DFT results

Task: estimate the PET-OMat-S+D3(BJ) (machine-learned potential) result for antimony(III) telluride (Pnma) ((100)-plane biaxial strain: +3%, cell clamped out of plane).
Answer: elastic strain energy 12.51 meV/atom and average in-plane stress (tensile positive) 1.901 GPa

Task: estimate the CHGNet 0.3.0 (machine-learned potential) result for Ba4Bi3 (I-43d) ((111) biaxial strain, ε = -1.5%).
Answer: elastic strain energy 1.429 meV/atom and average in-plane stress (tensile positive) -0.319 GPa

Q: What does PET-MAD-S 1.6+D3(BJ) (machine-learned potential) give for Y2ScInN4 (R-3m) (+2% biaxial strain in the (10-10) plane)?
A: The elastic strain energy is 11.70 meV/atom and the average in-plane stress (tensile positive) is 6.880 GPa.

Q: What does RPBE give for thallium tetrafluoroaluminate (P4/mmm) (ε_[001] = +1.5%, uniaxial)?
A: The elastic strain energy is 0.642 meV/atom and the uniaxial stress (+ tensile, − compressive) is 0.900 GPa.

Q: What does DFT-PBE give for In2GaAlSe6 (R3) (-1% uniaxial strain along [11-20])?
A: The elastic strain energy is 0.501 meV/atom and the uniaxial stress (+ tensile, − compressive) is -0.645 GPa.

Task: estimate the DFT-PBE result for Sr3MgPtO6 (R-3c) (ε = -2.4% along [1-100], all other strain components zero).
Answer: elastic strain energy 5.229 meV/atom and uniaxial stress (+ tensile, − compressive) -4.807 GPa

Task: estimate the DFT-PBEsol result for a 2D sheet of ordered Mg0.5Cd0.5Cl2 (uniaxially strained in-plane by +1%, normal to a shortest lattice vector).
Answer: elastic strain energy 0.343 meV/atom and uniaxial stress (tension positive) 0.299 N/m

Task: estimate the DFT-PBE result for ordered In0.25Ga0.75Sb (Pmm2) (+1.8% [001]/[100] shear strain).
Answer: elastic strain energy 0.942 meV/atom and shear stress component 0.555 GPa

Q: What does MACE-MPA-0 (machine-learned potential) give for a 2D sheet of MoVS4 (uniaxially strained in-plane by -1%, normal to a shortest lattice vector)?
A: The elastic strain energy is 1.016 meV/atom and the uniaxial stress (tension positive) is -1.120 N/m.

Task: estimate the PET-MAD-S 1.6 (machine-learned potential) result for La2NP (R-3m) (-3% biaxial strain in the (0001) plane).
Answer: elastic strain energy 19.79 meV/atom and average in-plane stress (tensile positive) -5.071 GPa

Task: estimate the PET-OMat-S (machine-learned potential) result for CeNi4Cd (F-43m) (ε_[001] = +1.5%, uniaxial).
Answer: elastic strain energy 1.065 meV/atom and uniaxial stress (+ tensile, − compressive) 1.541 GPa

Q: What does GFN1-xTB (tight binding) give for ordered Sn0.2Si0.8C (I-4m2) ((001) biaxial strain, ε = +0.75%)?
A: The elastic strain energy is 1.402 meV/atom and the average in-plane stress (tensile positive) is 2.542 GPa.

Q: What does PET-OMat-S (machine-learned potential) give for quartz (silicon dioxide) (P3_121) ((0001)-plane biaxial strain: -3%, cell clamped out of plane)?
A: The elastic strain energy is 7.645 meV/atom and the average in-plane stress (tensile positive) is -3.172 GPa.

Task: estimate the PBE+D3(BJ) result for a 2D sheet of BiSbSe2Te (+2% uniaxial strain along the shortest lattice vector).
Answer: elastic strain energy 1.943 meV/atom and uniaxial stress (tension positive) 1.105 N/m

Q: What does DFT-PBEsol give for cadmium metastannate (C2/m) ((100) biaxial strain, ε = -0.8%)?
A: The elastic strain energy is 1.020 meV/atom and the average in-plane stress (tensile positive) is -1.259 GPa.

Task: estimate the PET-MAD-S 1.6 (machine-learned potential) result for Al6MoO12 (R-3) (+3.38% shear strain between [11-20] and [1-100]).
Answer: elastic strain energy 4.162 meV/atom and shear stress component 4.371 GPa

Task: estimate the PET-MAD-S 1.6 (machine-learned potential) result for ordered NbAs0.25P0.75 (Cm) ((100) biaxial strain, ε = +0.8%).
Answer: elastic strain energy 2.091 meV/atom and average in-plane stress (tensile positive) 2.455 GPa

Q: What does MACE-MPA-0 (machine-learned potential) give for AlB2-type HfB2 (P6/mmm) (+1.6% uniaxial strain along [0001])?
A: The elastic strain energy is 2.690 meV/atom and the uniaxial stress (+ tensile, − compressive) is 5.231 GPa.

Task: estimate the DFT-r2SCAN result for Ba3HfTi2O9 (Pmm2) (-0.8% biaxial strain in the (001) plane).
Answer: elastic strain energy 2.073 meV/atom and average in-plane stress (tensile positive) -2.837 GPa

Q: What does DFT-PBEsol give for SrMg3 (P6_3/mmc) ((0001) biaxial strain, ε = +1.5%) (remark: doubtful)?
A: The elastic strain energy is 1.669 meV/atom.

Q: What does PET-OMat-S (machine-learned potential) give for RbAuC2N2 (R-3) ((0001) biaxial strain, ε = -0.8%)?
A: The elastic strain energy is 0.081 meV/atom and the average in-plane stress (tensile positive) is -0.059 GPa.

Task: estimate the CHGNet 0.3.0 (machine-learned potential) result for Ruddlesden-Popper strontium orthostannate (I4/mmm) ((001) biaxial strain, ε = -2%).
Answer: elastic strain energy 8.061 meV/atom and average in-plane stress (tensile positive) -4.583 GPa

Q: What does PET-OMat-S (machine-learned potential) give for Ni5Te8 (P-3m1) ((11-20) biaxial strain, ε = +1.6%)?
A: The elastic strain energy is 3.313 meV/atom and the average in-plane stress (tensile positive) is 1.479 GPa.

Q: What does DFT-PBEsol give for In2GaAlO6 (Cm) ((001) biaxial strain, ε = -3%)?
A: The elastic strain energy is 15.16 meV/atom and the average in-plane stress (tensile positive) is -6.641 GPa.